Simulation summary

formula & symmetry & case & method & remark & result \\
\hline
C18H10F2N2O4 & P-1 & at 3 GPa & r2SCAN+rVV10 & - & density of electronic states g(E) within roughly 0.4 eV on either side of the Fermi level 0.075 states/eV per atom \\
Sn4SSe6Te & P3m1 & +4.5% uniaxial strain along [11-20], other dimensions held & r2SCAN+D3(BJ) & - & density of electronic states g(E) within roughly 0.4 eV on either side of the Fermi level 0.125 states/eV per atom; E$_{strain}$ 14.58 meV/atom; uniaxial stress (tension positive) 3.779 GPa \\
Ba$_5$Ga$_5$Sn & P-6m2 & biaxially strained by +3.6% in the (0001) plane & hybrid DFT (HSE06) & - & density of electronic states g(E) within roughly 0.4 eV on either side of the Fermi level 0.320 states/eV per atom; mean in-plane stress σ$_∥$ (positive = tensile) 0.758 GPa \\
AuIn2 & Pnma & - & DFT (PBEsol) & - & density of electronic states g(E) within roughly 0.4 eV on either side of the Fermi level 0.380 states/eV per atom \\
CaLaLiIn & P-43m & - & DFT (PBEsol) & - & density of electronic states g(E) within roughly 0.4 eV on either side of the Fermi level 0.892 states/eV per atom; energy relative to the F-43m ordering 25.77 meV/atom \\
Ag12Sn3Au & Fmm2 & - & AM05 & doubtful: the average over energy may be far from the value at the Fermi level itself, and can even change the other way & density of electronic states g(E) within roughly 0.4 eV on either side of the Fermi level 0.291 states/eV per atom \\
FeRh$_2$S$_4$ & P-1 & - & GAM & - & density of electronic states g(E) within roughly 0.4 eV on either side of the Fermi level 0.566 states/eV per atom; max. atomic spin moment m$_s$ 2.339 μ_B \\
Ag$_2$ZnAsSeS$_3$ & Cm & Cm site ordering, fraction of unlike pairs = 67% & MGGAC & - & density of electronic states g(E) within roughly 0.4 eV on either side of the Fermi level 0.268 states/eV per atom \\
Ti8CoZn3 & P4/mmm & - & DFT (PBEsol) & - & density of electronic states g(E) within roughly 0.4 eV on either side of the Fermi level 0.896 states/eV per atom; spin polarization near E$_F$ -0.48 %; max. atomic spin moment m$_s$ 0.378 μ_B \\
NbPt4Se8Te2 & P3m1 & at 2 GPa & r2SCAN+rVV10 & - & density of electronic states g(E) within roughly 0.4 eV on either side of the Fermi level 0.334 states/eV per atom \\
Pd$_2$Au$_8$InSn & P-1 & - & DFT (PBEsol) & - & density of electronic states g(E) within roughly 0.4 eV on either side of the Fermi level 0.320 states/eV per atom \\
W2V2S5Te3 & Pm & -2.25% biaxial strain in the (100) plane, other dimensions held & DFT (LDA) & - & density of electronic states g(E) within roughly 0.4 eV on either side of the Fermi level 0.558 states/eV per atom \\
TaNb3Co4P4 & Pm & +6.75% shear strain between [100] and [001] & MGGAC & doubtful: the average over energy may be far from the value at the Fermi level itself, and can even change the other way & density of electronic states g(E) within roughly 0.4 eV on either side of the Fermi level 0.667 states/eV per atom \\
TaMn2In & P4/mmm & spins alternating (110) planes & PBEsol+SOC & - & density of electronic states g(E) within roughly 0.4 eV on either side of the Fermi level 0.941 states/eV per atom; max. atomic spin moment m$_s$ 1.216 μ_B; largest absolute orbital contribution to an atom's magnetic moment 0.000 μ_B; total energy relative to the ferromagnetically initialized calculation 29.67 meV per Mn atom \\
MnRu$_4$Sn$_3$ & I4/mmm & - & DFT (r2SCAN) & - & density of electronic states g(E) within roughly 0.4 eV on either side of the Fermi level 0.453 states/eV per atom; G$_H$ 96.65 GPa; Young's modulus (Voigt–Reuss–Hill average) 248.8 GPa; highest zone-center phonon frequency of the computed cell 242.4 1/cm; max. atomic spin moment m$_s$ 3.989 μ_B; ν$_{VRH}$ 0.287 \\
PtSiGe & Imma & - & DFT (PBEsol) & - & density of electronic states g(E) within roughly 0.4 eV on either side of the Fermi level 0.341 states/eV per atom; energy relative to the P4/nmm ordering 13.66 meV/atom \\